Relaxed structures from a DFT study of a free-standing (001) film of 6 cation layers cut from monoclinic (P21/c) Hf0.5Zr0.5O2; Hf and Zr in alternate planes, 2×1 cell, bare, doped with 1 Si for Hf per 53 Å² cell

They can include metastable forms, forms that only their symmetry keeps from distorting, and reference structures, such as a clean host or a free molecule. Many lattices were held, and may come from another functional. Learned potentials proposed many of the starting structures, and made any amorphous part.

A film (11 Hf, 48 O, 1 Si and 12 Zr atoms), relaxed in r2SCAN+rVV10:
72
Lattice="10.2174 0 0 0 5.2076 0 0 0 29.3" pbc="T T F"
O 9.212 1.531 6.976
O 6.882 4.407 6.997
O 4.015 4.484 7.048
O 1.091 4.137 7.185
Zr 5.48 3.468 7.943
Hf 8.022 0.422 8.024
Zr 0.102 2.746 8.099
Hf 2.553 4.918 8.295
O 6.682 1.825 8.573
O 1.623 1.537 8.652
O 8.952 4.052 9.108
O 3.882 3.655 9.424
O 3.834 1.007 9.561
O 9.083 1.42 9.653
O 6.346 4.162 9.726
O 1.267 3.903 9.843
Hf 7.572 2.577 10.432
Hf 2.611 2.368 10.477
Zr 9.962 5.066 10.821
Zr 4.807 5.042 10.884
O 6.355 1.241 11.302
O 1.247 1.148 11.369
O 8.383 3.98 11.756
O 3.252 3.921 11.908
O 3.674 1.355 12.146
O 8.775 1.39 12.183
O 0.559 4.213 12.604
O 5.736 4.181 12.591
Hf 2.133 0.265 13.114
Hf 7.266 0.304 13.082
Zr 4.393 2.874 13.494
Zr 9.504 2.876 13.485
O 5.98 1.603 13.947
O 0.859 1.598 13.997
O 7.966 4.019 14.403
O 2.821 3.984 14.493
O 3.254 1.334 14.741
O 8.345 1.37 14.806
O 0.14 3.711 15.295
O 5.222 3.653 15.281
Hf 1.732 2.451 15.746
Hf 6.786 2.41 15.751
Zr 3.949 5.04 16.133
Zr 9.086 5.062 16.102
O 5.596 1.013 16.59
O 0.388 1.209 16.667
O 7.576 3.896 17.001
O 2.394 3.958 17.12
O 2.845 1.383 17.337
O 7.902 1.296 17.507
O 4.826 4.162 17.889
O 9.939 4.271 17.932
Hf 6.375 0.123 18.397
Hf 1.331 0.316 18.387
Zr 8.829 2.791 18.615
Zr 3.536 2.868 18.836
O 5.148 1.482 19.229
O 10.185 1.536 19.334
O 7.083 3.545 19.49
O 1.905 4.012 19.713
O 2.426 1.392 19.913
O 7.29 0.552 20.526
O 4.329 3.543 20.611
O 9.249 3.629 20.716
Si 7.714 4.206 20.918
Hf 0.918 2.484 21.072
Zr 5.631 2.077 21.175
Zr 2.795 5.074 21.514
O 1.121 0.839 22.046
O 4.442 0.913 22.127
O 6.917 3.436 22.069
O 2.03 3.474 22.324

A film (11 Hf, 48 O, 1 Si and 12 Zr atoms), relaxed in r2SCAN+rVV10:
72
Lattice="10.2174 0 0 0 5.2076 0 0 0 29.2" pbc="T T F"
O 9.159 1.418 6.993
O 6.828 4.304 6.995
O 3.965 4.414 7.069
O 1.059 4.004 7.196
Zr 5.42 3.375 7.942
Hf 7.958 0.316 8.036
Zr 0.049 2.633 8.116
Hf 2.494 4.808 8.322
O 6.61 1.723 8.579
O 1.551 1.411 8.693
O 8.904 3.954 9.101
O 3.829 3.538 9.435
O 3.764 0.898 9.606
O 9.01 1.315 9.674
O 6.297 4.079 9.721
O 1.216 3.795 9.859
Hf 7.498 2.478 10.428
Hf 2.549 2.262 10.516
Zr 9.904 4.953 10.837
Zr 4.761 4.936 10.901
O 6.295 1.155 11.346
O 1.178 1.055 11.418
O 8.365 3.82 11.739
O 3.223 3.808 11.913
O 3.616 1.242 12.21
O 8.735 1.207 12.221
O 0.55 4.053 12.59
O 5.703 4.076 12.594
Hf 2.089 0.124 13.147
Hf 7.186 0.222 13.133
Zr 9.497 2.712 13.455
Zr 4.349 2.788 13.529
O 5.941 1.539 14.03
O 0.784 1.368 14.087
O 7.996 3.902 14.34
O 2.801 3.891 14.491
O 8.288 1.297 14.843
O 3.224 1.261 14.854
O 5.227 3.686 15.249
O 0.133 3.526 15.273
Hf 1.679 2.277 15.828
Hf 6.799 2.481 15.791
Zr 9.14 4.966 15.999
Zr 3.964 4.978 16.195
O 5.558 1.145 16.713
O 0.419 0.948 16.764
O 7.43 4.253 16.808
O 2.53 3.71 17.042
O 2.733 1.154 17.581
O 7.989 1.746 17.575
O 9.822 3.983 17.861
O 4.94 4.109 17.908
Zr 6.499 0.171 18.407
Hf 1.058 0.171 18.634
Si 8.855 2.808 18.557
Zr 3.645 2.74 18.688
O 5.086 1.418 19.326
O 9.998 1.812 19.264
O 7.725 3.673 19.409
O 2.263 3.955 19.567
O 2.179 1.248 20.239
O 7.32 0.943 20.269
O 10.148 4.28 20.443
O 4.659 3.681 20.506
Hf 5.973 2.289 21.105
Hf 0.852 2.585 21.1
Zr 3.335 4.977 21.264
Zr 8.518 4.965 21.309
O 4.725 1.073 22.041
O 9.763 1.385 21.973
O 7.264 3.589 22.05
O 2.14 3.726 22.207

A film (11 Hf, 48 O, 1 Si and 12 Zr atoms), relaxed in r2SCAN+rVV10:
72
Lattice="10.2174 0 0 0 5.2076 0 0 0 29.3" pbc="T T F"
O 9.22 1.527 7.024
O 6.886 4.407 7.038
O 4.021 4.5 7.101
O 1.107 4.126 7.23
Zr 5.48 3.475 7.984
Hf 8.026 0.42 8.068
Zr 0.113 2.742 8.146
Hf 2.556 4.914 8.352
O 6.675 1.822 8.614
O 1.631 1.53 8.7
O 8.961 4.053 9.14
O 3.891 3.647 9.471
O 3.834 1.001 9.634
O 9.077 1.415 9.708
O 6.354 4.17 9.769
O 1.273 3.893 9.89
Hf 2.615 2.365 10.541
Hf 7.562 2.574 10.464
Zr 4.819 5.039 10.94
Zr 9.959 5.051 10.873
O 1.253 1.135 11.415
O 6.356 1.257 11.384
O 8.413 3.919 11.783
O 3.276 3.912 11.951
O 3.681 1.35 12.232
O 8.794 1.31 12.263
O 0.589 4.182 12.638
O 5.744 4.197 12.656
Hf 2.15 0.236 13.166
Hf 7.239 0.332 13.18
Zr 9.531 2.832 13.49
Zr 4.405 2.885 13.57
O 0.887 1.56 14.04
O 6.002 1.649 14.072
O 8.019 4.003 14.393
O 2.841 3.992 14.537
O 3.28 1.36 14.862
O 8.346 1.395 14.909
O 0.143 3.618 15.314
O 5.245 3.75 15.329
Hf 1.72 2.409 15.812
Hf 6.853 2.573 15.874
Zr 9.132 5.029 16.065
Zr 4.019 5.099 16.215
O 0.503 0.979 16.639
O 5.581 1.24 16.737
O 7.402 4.369 16.838
O 2.459 3.931 17.107
O 2.784 1.333 17.53
O 7.986 1.862 17.741
O 9.846 4.021 17.94
O 4.881 4.247 18.007
Hf 1.233 0.144 18.431
Zr 6.535 0.285 18.456
Zr 3.633 2.84 18.735
Si 8.956 2.884 18.817
O 10.071 1.571 19.15
O 5.04 1.48 19.35
O 7.583 3.83 19.358
O 2.032 3.782 19.631
O 2.149 1.016 20.22
O 9.589 3.462 20.437
O 7.157 0.899 20.468
O 4.389 3.52 20.67
Hf 0.688 2.126 21.119
Hf 5.643 2.042 21.26
Zr 8.221 4.64 21.313
Zr 2.983 4.695 21.406
O 9.758 0.743 21.931
O 4.383 0.817 22.144
O 6.95 3.366 22.136
O 1.781 3.383 22.276

A film (11 Hf, 48 O, 1 Si and 12 Zr atoms), relaxed in r2SCAN+rVV10:
72
Lattice="10.2174 0 0 0 5.2076 0 0 0 29.2" pbc="T T F"
O 9.162 1.457 7.014
O 6.855 4.337 7.007
O 3.993 4.457 7.063
O 1.072 4.033 7.195
Zr 5.442 3.408 7.944
Hf 7.967 0.353 8.061
Zr 0.058 2.674 8.128
Hf 2.514 4.841 8.308
O 6.62 1.755 8.614
O 1.561 1.442 8.686
O 8.921 3.996 9.124
O 3.841 3.56 9.411
O 3.78 0.916 9.601
O 9.018 1.36 9.698
O 6.31 4.109 9.729
O 1.23 3.827 9.861
Hf 2.567 2.291 10.501
Hf 7.5 2.501 10.472
Zr 9.926 4.995 10.836
Zr 4.762 4.946 10.902
O 1.197 1.089 11.407
O 6.287 1.176 11.372
O 8.362 3.894 11.769
O 3.246 3.805 11.886
O 3.625 1.233 12.2
O 8.724 1.294 12.232
O 5.746 4.03 12.568
O 0.536 4.135 12.603
Hf 7.234 0.189 13.123
Hf 2.068 0.199 13.159
Zr 4.398 2.754 13.483
Zr 9.476 2.799 13.496
O 0.843 1.558 14.045
O 5.9 1.381 14.073
O 2.884 3.904 14.404
O 7.947 3.925 14.421
O 3.197 1.304 14.838
O 8.336 1.285 14.863
O 5.263 3.562 15.265
O 0.137 3.699 15.25
Hf 6.793 2.284 15.824
Hf 1.698 2.495 15.799
Zr 4.029 4.983 16.021
Zr 9.094 4.992 16.172
O 0.454 1.16 16.723
O 5.532 0.971 16.766
O 2.326 4.269 16.838
O 7.664 3.719 17.004
O 7.844 1.166 17.58
O 2.894 1.757 17.576
O 4.727 3.992 17.863
O 10.056 4.121 17.901
Zr 1.388 0.178 18.417
Hf 6.178 0.191 18.636
Si 3.756 2.819 18.56
Zr 8.766 2.75 18.671
O 10.193 1.427 19.334
O 4.899 1.824 19.267
O 2.629 3.679 19.42
O 7.386 3.967 19.547
O 7.296 1.26 20.235
O 2.218 0.953 20.273
O 5.055 4.296 20.443
O 9.79 3.703 20.493
Hf 0.876 2.306 21.106
Hf 5.973 2.598 21.097
Zr 3.421 4.975 21.309
Zr 8.464 4.994 21.252
O 9.843 1.093 22.042
O 4.667 1.4 21.972
O 2.166 3.603 22.055
O 7.27 3.741 22.193

A film (11 Hf, 48 O, 1 Si and 12 Zr atoms), relaxed in r2SCAN+rVV10:
72
Lattice="10.2174 0 0 0 5.2076 0 0 0 29.3" pbc="T T F"
O 6.668 4.497 7.023
O 3.776 4.608 7.087
O 9 1.522 7.166
O 0.896 4.087 7.293
Zr 5.234 3.585 7.936
Hf 7.751 0.448 8.188
Zr 10.106 2.749 8.253
Hf 2.326 4.927 8.396
O 6.416 1.941 8.619
O 1.387 1.518 8.809
O 8.74 4.06 9.21
O 3.696 3.677 9.458
O 3.607 1.025 9.657
O 6.205 4.435 9.692
O 8.721 1.371 9.89
O 1.096 3.906 9.954
Hf 7.258 2.72 10.439
Hf 2.415 2.383 10.597
Zr 4.709 5.199 10.941
Zr 9.754 5.001 10.998
O 5.756 1.862 11.436
O 1.003 1.16 11.498
O 8.552 3.458 11.794
O 3.415 3.887 11.964
O 3.453 1.309 12.246
O 8.394 0.823 12.521
O 6.009 4.403 12.577
O 0.593 4.065 12.652
Hf 2.094 0.104 13.224
Zr 4.649 2.694 13.349
Si 7.177 0.097 13.372
Zr 9.497 2.685 13.527
O 6.245 1.329 14.023
O 0.877 1.475 14.068
O 7.942 4.213 14.396
O 2.938 3.833 14.469
O 3.348 1.217 14.805
O 8.57 1.579 15.102
O 5.332 3.505 15.168
O 0.195 3.653 15.264
Hf 1.82 2.377 15.74
Hf 6.884 2.35 15.886
Zr 4.071 4.906 16.099
Zr 9.212 5.046 16.148
O 5.671 0.936 16.626
O 0.588 1.042 16.668
O 2.527 3.846 17.078
O 7.672 3.858 17.075
O 2.962 1.265 17.467
O 7.987 1.274 17.591
O 4.966 4.05 17.878
O 10.035 4.193 17.961
Hf 1.414 0.198 18.44
Hf 6.481 0.141 18.464
Zr 3.676 2.758 18.768
Zr 8.812 2.797 18.779
O 5.248 1.498 19.29
O 0.171 1.556 19.285
O 2.208 3.915 19.663
O 7.306 3.886 19.684
O 2.503 1.239 20.225
O 7.589 1.213 20.298
O 9.719 3.641 20.607
O 4.629 3.657 20.556
Hf 0.955 2.359 21.139
Hf 6.057 2.356 21.144
Zr 3.357 4.918 21.373
Zr 8.457 4.915 21.414
O 4.863 1.013 22.009
O 10.008 0.997 22.008
O 2.132 3.62 22.253
O 7.208 3.622 22.277

A film (11 Hf, 48 O, 1 Si and 12 Zr atoms), relaxed in r2SCAN+rVV10:
72
Lattice="10.2174 0 0 0 5.2076 0 0 0 29.1" pbc="T T F"
O 8.83 1.786 7.01
O 6.677 4.559 6.978
O 3.854 4.838 7.101
O 1.034 3.962 7.156
Zr 5.247 3.669 7.913
Hf 7.658 0.665 8.07
Zr 9.994 2.888 8.164
Hf 2.293 4.984 8.295
O 6.252 1.986 8.743
O 1.062 1.409 8.894
O 8.872 4.465 8.94
O 3.555 3.642 9.33
O 3.432 0.984 9.7
O 8.628 1.706 9.71
O 6.108 4.395 9.689
O 1.062 4.029 9.861
Hf 2.257 2.396 10.526
Zr 9.809 0.156 10.659
Hf 7.056 2.68 10.666
Zr 4.479 4.968 10.917
O 5.673 1.422 11.499
O 0.564 1.808 11.501
O 8.49 4.043 11.624
O 3.413 3.422 11.847
O 8.321 1.469 12.163
O 3.07 0.833 12.311
O 5.911 3.92 12.291
O 0.737 4.426 12.533
Hf 7.299 0.017 13.115
Zr 9.769 2.685 13.182
Si 1.946 0.069 13.287
Zr 4.54 2.525 13.341
O 1.096 1.326 13.975
O 6.003 1.262 14.024
O 8.117 3.745 14.263
O 2.798 4.277 14.308
O 8.481 1.131 14.709
O 3.508 1.593 14.918
O 5.396 3.628 14.981
O 0.251 3.472 15.068
Hf 6.987 2.306 15.619
Hf 1.818 2.336 15.75
Zr 4.16 5.014 15.944
Zr 9.272 4.868 15.979
O 0.604 0.929 16.542
O 5.705 1.05 16.568
O 2.646 3.839 16.928
O 7.713 3.8 16.903
O 8.097 1.224 17.346
O 2.946 1.238 17.425
O 5.031 4.102 17.726
O 10.151 4.007 17.764
Hf 1.455 0.105 18.338
Hf 6.567 0.148 18.3
Zr 8.861 2.707 18.63
Zr 3.79 2.758 18.601
O 0.187 1.432 19.176
O 5.314 1.471 19.171
O 2.281 3.817 19.525
O 7.394 3.869 19.505
O 2.528 1.138 20.145
O 7.662 1.193 20.099
O 4.707 3.622 20.417
O 9.806 3.6 20.431
Hf 1.012 2.295 21.01
Hf 6.118 2.309 21.002
Zr 8.533 4.873 21.23
Zr 3.424 4.862 21.259
O 4.942 0.967 21.882
O 10.034 0.961 21.886
O 2.187 3.562 22.122
O 7.292 3.585 22.104
